| Crystal | Space group | Functional | Remark | Result |
|---|---|---|---|---|
| oxyvanite (V$_3$O$_5$) | - | rev-vdW-DF2 | not checked against measurements; open d shells are described poorly without a U | harmonic formation enthalpy at 298 K relative to solid V and gaseous O$_2$ at 1 bar -2.468 eV/atom |
| MoOF4 | P21/c | optB88-vdW//rev-vdW-DF2 | not checked against measurements; has imaginary modes | ΔH$_f$(298 K), harmonic, vs. Mo(s), O$_2$(g, 1 bar) and F$_2$(g, 1 bar) -2.574 eV/atom |
| IrF$_3$ | R$\bar{3}$c, no. 167 | r²SCAN+rVV10//rev-vdW-DF2 | not checked against measurements | harmonic formation enthalpy at 298 K relative to solid Ir and gaseous F$_2$ at 1 bar -1.532 eV/atom |
| Nb$_2$B$_3$ | Cmcm, no. 63 | rev-vdW-DF2 | not checked against measurements | enthalpy of formation at 298 K (harmonic approximation) -0.792 eV/atom |